DFT results

m-phase ZrO2 (P21/c) with a tellurium content of 6.25% of all cations, stress-free, one quasi-random Zr30Te2O64 cell / r2SCAN (remark: not checked against measurements) / relative energy with respect to the ferroelectric Pca2_1 phase -51.9 meV per formula unit
carbon adatom on free-standing monolayer hexagonal BN / HSE06 (remark: such sites, shapes and spins missed their lab check) / total spin magnetization for charge state +1 1 μ_B / nearest-neighbour C–N distance in charge state +1 1.39 Å / Bader charge of C for the defect in charge state +1 0.44 e / total spin magnetization for charge state 0 2 μ_B / nearest-neighbour C–N distance in charge state 0 1.57 Å / Bader charge of C for the defect in charge state 0 -0.23 e
single Cu adatom on a 1-ML pseudomorphic Ni overlayer on Ru(0001) / r2SCAN+rVV10 (remark: this method missed its lab check on metal adatoms; the program warned about an electronic state; the added element's arrangement is assumed) / atomic adsorption energy with respect to the isolated atom (negative means binding) -3.360 eV
La2Ni2In (P4/mbm), r2SCAN structure / r2SCAN + spin-orbit coupling / ballistic-limit conductance per cross-sectional area, current crossing the (001) plane 0.501 ×10¹⁵ S/m² / ballistic-limit conductance per cross-sectional area, current crossing the (100) plane 0.399 ×10¹⁵ S/m² / ballistic-limit conductance per cross-sectional area, current crossing the (110) plane 0.415 ×10¹⁵ S/m² / ballistic-limit conductance per cross-sectional area, current crossing the (101) plane 0.504 ×10¹⁵ S/m² / ballistic-limit conductance per cross-sectional area, current crossing the (111) plane 0.502 ×10¹⁵ S/m²
CH2CHO/Mo(321) adsorption system / r2SCAN+rVV10//rev-vdW-DF2 (remark: the same calculation in rev-vdW-DF2 missed its lab check) / reaction energy to form it from the gases CH4, H2O and H2 0.43 eV
Au (single atom) / free-standing pristine 1L GaSe, where it lands, in a periodic sheet of 64 atoms / HSE06+rVV10 on r2SCAN+rVV10 geometries / E_HOMO vs. vacuum level on the side with the atom -5.07 eV / bottom empty electronic level, measured from the vacuum level on the side where the atom sits -4.22 eV
gaseous zirconium tetraiodide (ZrI4), Zr atom (bonded to 4 I), isolated molecule / HSE06 ΔSCF on r2SCAN+rVV10 geometries (remark: its lab check passed, but lacked some of these elements; less sure for a transition metal in a compound) / Zr 3d5/2 chemical shift referenced to the zirconium atom bonded to 4 Cl in the free ZrCl4 molecule -1.27 eV
low-density non-crystalline InGaZnO4 (mass density 5.24 g/cm³), O atom (neighbours Ga at 1.84 Å (which has 4 O), In at 2.08 Å (5 O), In at 2.18 Å (5 O)), defect-free, quenched sample 6 / r2SCAN ΔSCF (remark: not checked against measurements; a learned potential made the glass) / core-electron binding energy shift ΔCEBE of O 1s from the O mean in the defect-free film 0.37 eV
aqueous-phase Si–O bond scission in the SiO2 cluster model Si(OH)3-OSiH3 by HF in the presence of HCl, 3 further explicit waters, etchant at 1 mol/L, its parts already together, associative path / r2SCAN-D4/SMD//B3LYP-D4 (remark: this method missed its lab check) / largest free energy barrier at 25 °C measured from the reactants or any preceding minimum 54.0 kJ/mol / base-10 logarithm of the per-bond Eyring rate in s⁻¹ at 25 °C and a pre-associated etchant concentration of 1 mol L⁻¹ 3.3
gas-phase ion-pair formation e⁻ + TiCl3(acac) → TiCl3⁻ + acac⁺ (rearranged) + e⁻, acac: acetylacetonato / r2SCAN-D4//ωB97X-D3(BJ) (remark: not checked against measurements) / thermodynamic threshold energy at 0 K 10.66 eV
hydrogenated amorphous SiCN with 39 atomic percent hydrogen (simulated as Si36N22C28H54), reaction Si-CH3 + H2 → Si-H + CH4 of one molecule with one Si-CH3 bond, at one 1.88 Å bond picked as typical, with the attacked Si bonded to 4 C, and the leaving C to 3 H and 1 Si at angles of 107°, 113° and 115° to the bond / r2SCAN on r2SCAN+rVV10 geometries (remark: the same calculation in r2SCAN+rVV10 missed its lab check on reaction energies; the glass is a bond-switching model) / ΔE_rxn (vs. free molecule + empty glass, by-product removed to the gas phase, negative = favourable) -0.38 eV
the aqueous equilibrium C3H5N2⁺ ⇌ C3H4N2 + H⁺, ligand, in any protonation state: pyrazole / ωB97M-V/SMD//B3LYP-D4 with 12 explicit outer waters plus a DLPNO-CCSD(T) correction found without them (remark: the method's mean absolute error on like measurements is 1.0 log units; a structure keeps a stray imaginary mode) / pK_a at 25 °C 1.9
RhAl (Pm-3m), Ni_Al / RPBE (remark: it's magnetic in only some functionals) / local magnetic moment of the Ni defect atom, positive when parallel to the cell's total moment 0.00 μ_B
a-In–Ga–Zn–O with cation ratio In:Ga:Zn = 1:1:4, O atom (bonded to 1 Ga and 2 Zn at 1.82 to 1.89 Å), defect-free, quenched sample 4 / HSE06 on r2SCAN geometries (remark: such values missed their lab check; a learned potential made the glass) / ¹⁷O quadrupole coupling constant (C_Q) 4.58 MHz
Se-site N2 substitutional in a freestanding trigonal-prismatic (2H) WSe2 monolayer / HSE06 (remark: the same atoms are lower as another defect; such sites, shapes and spins missed their lab check) / total spin magnetization for charge state +1 1 μ_B / total spin magnetization for charge state 0 2 μ_B / total spin magnetization for charge state -1 1 μ_B / total spin magnetization for charge state -2 0.0 μ_B
the gas-phase dissociative electron attachment e⁻ + SnHI3 → SnHI2 + I⁻ / B2GP-PLYP-D3(BJ)//ωB97X-D3(BJ) (remark: not checked against measurements) / thermodynamic threshold energy at 0 K -0.41 eV
single B-for-Si substitution in the terminating Si plane of CoSi2(111) / rev-vdW-DF2 (remark: this method missed its lab check on pure metals; the thin clean slab is slightly more stable with its upper planes slid) / substitution energy of B for Si (B referenced to gas-phase BH3 minus 3/2 H2, Si to solid Si) 0.25 eV
gas-phase reaction Al(CH3)3 + Si(OH)2(OSiH3)2 → Al(OSi(OH)(OSiH3)2)(CH3)2 + CH4, second reactant: a molecular model of a geminal silanol; surface modeled: silica / ωB97X-D3(BJ) (remark: the new group bends back onto the metal, which a surface may not allow) / ΔS of reaction at 1 bar and 298 K -65.1 J/(mol K) / ZPE contribution to the enthalpy of reaction 5.8 kJ/mol
W(NtBu)2(NMe2)2 adsorbed on α-cristobalite SiO2(101) with 4.9 Si-CH3 per nm², coverage 0.61 per nm², intact / RPBE-D3//r2SCAN+rVV10 (remark: not checked against measurements) / adsorption energy E_ads (negative = exothermic) -0.69 eV
second intermediate in the aqueous cleavage of the Si-O bond of Si(OH)2F-OSiH3 (a cluster model of SiO2) by acid hydrolysis with H3O⁺, 4 further explicit waters, etchant at 1 mol/L, associative path; at this point: adduct / B3LYP-D4/C-PCM / length of the Si–O bond to the leaving group 1.662 Å
Cu(001)–Rh(001) junction of two fcc metals, listed from the bottom up, coherent, strained by up to 3.1%, close-packed rows parallel / PBEsol + Landauer transport (remark: the same calculation in r2SCAN missed its lab check; an idealized interface) / RA 0.535 fΩ m² / average electron reflection coefficient, incident from the bottom Cu 23.5 % / mean probability of electron backscattering into the upper Rh for incidence from that side 66.0 % / Landauer–Büttiker conductance per unit area 0.8360 ×10¹⁵ S/m²
BPSG with an atomic ratio B:P:Si = 3:2:14 (modeled as Si28B6P4O75), reaction B-O + H2O → B-OH + H-O of one molecule with one B-O bond, at one 1.38 Å bond picked as typical, with the attacked B bonded to 3 O, and the leaving O to 1 B and 1 P at an angle of 142° to the bond / r2SCAN+rVV10 (remark: barely checked against measurements; the glass is a bond-switching model; probably about 0.2 eV too low, to judge by coupled cluster on molecules) / transition-state energy relative to the gas-phase molecule and pristine glass 0.83 eV / reaction barrier measured from the molecule's most stable state beside the bond 1.36 eV
the gas-phase reaction B(hmds)3 → B(hmds)2 + hmds, hmds: bis(trimethylsilyl)amido / ωB97M(2)//PBE0-D3(BJ) (remark: not checked against measurements) / bond dissociation enthalpy (BDE) at 298 K 451.0 kJ/mol
Ta_Hf in a stack of (001)-oriented m-HfO2 between (001)-oriented TaC electrodes, 3.3 Å from the electrode's outer plane at interface 1, in the monoclinic HfO2, at a site bonded to 1 C + 5 O, 7.5×10¹³ per cm² / HSE06 (remark: one site in one model; the defect moves or rebonds away from this site; includes another atom's leaving its site; includes a wider rearrangement of the stack; another form of the defect shifts it differently; only its sign was checked against measurements) / change in electron barrier height, ΔΦB,n (positive = higher EWF) 0.74 eV